Computed values

B2GP-PLYP-D3(BJ)//ωB97X-D3(BJ) gives the gas-phase dissociative electron attachment e⁻ + Se(SH) → Se⁻ + SH (remark: not checked against measurements) a reaction threshold energy from thermochemistry at 0 K of 0.70 eV. optB88-vdW//rev-vdW-DF2 predicts that the reaction Ir(C2H4)(Cp)* → Ir(Cp)* + C2H4* on Al/Ir-terminated IrAl(110) (remark: the same calculation in rev-vdW-DF2 missed its lab check) has an activation barrier relative to the adsorbed reactant of 1.14 eV. r2SCAN molecular dynamics predicts that a PKA on the O sublattice of MgO (space group Fm$\bar{3}$m, no. 225) (PKA bonded to 6 Mg, 184-atom supercell, T = 0 K, recoil about 3° off [211] and 33° from the direction to a bonded neighbor, impact parameter 1.1 Å with the Mg atom 1.8 Å ahead) (remark: not checked against measurements) has a stored energy of the relaxed damage for a recoil energy of 74 eV of 10.05 eV. PBEsol predicts that hafnium-alloyed rutile TiO$_{2}$ containing 3 Hf in place of Ti per 8 formula units (one quasi-random cell, stress-free, space group Imm2, the ideal rutile cell's axes a ≤ b, single domain at 0 K and fixed strain) (remark: the same calculation in r2SCAN+rVV10 missed its lab check; the cell is polar, so this may be a frozen ferroelectric's response; undoped rutile TiO2 comes out much too soft) has a min. principal dielectric constant (static) of 39.2, an intermediate principal value of the static permittivity tensor of 85.4 and a maximum static dielectric eigenvalue ε$_{max}$ of 85.7. HSE06//r2SCAN+rVV10 predicts that initially bare monoclinic ZrO2(-111), after adsorbing 5.3 HF per nm² (1.33 nm² cell) (remark: a rebuilt layer, which a real surface needn't reach) has a valence band maximum of the slab relative to vacuum of -7.63 eV and a LUMO level of the slab relative to vacuum of -2.46 eV. RPBE on r2SCAN+rVV10 geometries predicts that one Cr atom on free-standing pristine graphene, at 4% biaxial tension (remark: the same calculation in r2SCAN+rVV10 missed its lab check) has a depth of the deepest binding site below the free-atom energy (positive if bound) of 0.14 eV and an energy of the transition state for crossing the sheet, with the free atom as zero of 6.25 eV. PBEsol + Boltzmann transport with a constant mean free path predicts that A15 Nb$_{3}$Bi (r2SCAN lattice parameters and atomic positions) (remark: the same calculation in r2SCAN missed its lab check; the mean Hall coefficient's sign depends on the scattering that is assumed) has an ordinary low-field Hall coefficient R$_{H}$ at 295 K (negative for electrons) of 4.40 ×10⁻¹⁰ m³/C. optB88-vdW//PBE0-D3(BJ) gives the gas-phase reaction Al(C2H5)2(CH3) → Al(C2H5)(CH2)(CH3) + CH3 (remark: not checked against measurements) a molar enthalpy of reaction at 298 K of 330.2 kJ mol⁻¹. r2SCAN ΔSCF on r2SCAN+rVV10 geometries gives a C atom (bonded to H, 2 C and Pt, and to Zn of the surface) of intact adsorbed Pt(MeCp)Me3 on clean surface of InGaZnO$_{4}$ in the amorphous phase (coverage = 0.86/nm2) (remark: its lab check passed, but had no case like this; one small patch, and a learned potential made the glass) a BE(C 1s) relative to E$_{vac}$ of the surface prior to adsorption (single-line experimental calibration) of 290.81 eV. binary-encounter-Bethe (BEB) theory on Hartree-Fock orbitals with an ωB97M-V threshold gives gaseous SOF4 (name: thionyl tetrafluoride) (remark: not checked against measurements) a maximum total ionisation cross section by electron impact of 6.99 Å² and an incident electron energy at maximum ionization cross section of 124 eV. LAK on r2SCAN geometries gives an O atom (bonded to 1 Ga and 2 Zn at 1.79 to 2.04 Å) in amorphous mixed oxide of indium, gallium and zinc in the atomic proportions 1:3:6 (pristine, quenched model 3) (remark: such values missed their lab check; a learned potential made the glass) a ¹⁷O C_Q of 4.28 MHz. r2SCAN-D4//ωB97X-D3(BJ) gives gaseous SiEt2 (name: diethylsilicon) (remark: not checked against measurements) a first vertical ionization energy of 7.73 eV, an ionization energy (adiabatic) of 7.22 eV, an electron affinity at the fixed neutral geometry of 0.64 eV and a first VDE of the corresponding monoanion of 0.83 eV. PBEsol ΔSCF on r2SCAN+rVV10 geometries gives a C atom (bonded to 3 H and C; one of 2 alike) of intact adsorbed SiMe3(NEt2) on clean Mo(110) (coverage = 0.89/nm2) (remark: not checked against measurements; the hole is probably overscreened in this small cell; a charge-transfer final state, so the main line may lie higher) a core-level C 1s binding-energy shift (relative to C bonded to 3 H and C in gaseous SiMe3(NEt2), after adding the adsorbate-free surface's work function) of -0.06 eV. transition-state theory on r2SCAN+rVV10 predicts that the reaction [CO2]H* + RuO4 → [CO2]ORuO2(OH)* at a full inhibitor layer of HCOOH (bound by HCOOH + NH2* → CHO2* + NH3; 4.3 per nm²), less one molecule per cell, on non-crystalline Si$_{3}$N$_{4}$ with 4.3 surface NH$_{2}$ and 4.3 surface NH per square nanometer (1.16 nm² supercell, gas pressure 10 Pa) (remark: not checked against measurements; its edge-sharing tetrahedra may be unusually reactive; one patch of a glass that a learned potential made; the slab has a lower form; with estimated vibrations) has a log10 of the net rate per site in s⁻¹ at 150 °C, ignoring competing reactions of -0.4, a log10 of the net rate per site in s⁻¹ at 250 °C, ignoring competing reactions of -0.3 and a log10 of the net rate per site in s⁻¹ at 350 °C, ignoring competing reactions of -0.1. ωB97M-V//ωB97X-D3(BJ) predicts that the gas-phase dissociative ionization e⁻ + GeF4(PH3) → GeF4 + PH3⁺ + 2 e⁻ (remark: not checked against measurements) has a reaction threshold energy from thermochemistry at 0 K of 9.92 eV. PBE0-D3(BJ) on r2SCAN+rVV10 geometries gives the reaction Si-H + H2O → Si-OH + H2 of one molecule with one Si-H bond in amorphous SiN:H containing 20 at.% hydrogen (modeled as Si$_{44}$N$_{62}$H$_{26}$) (one site selected for low TS energy, d(Si–H) = 1.48 Å, attacked Si with 1 H and 3 N neighbors, leaving H with 1 Si) (remark: not checked against measurements; the glass is a bond-switching model) an energy of the pre-reaction complex relative to the gas-phase molecule and the bare glass of -0.76 eV.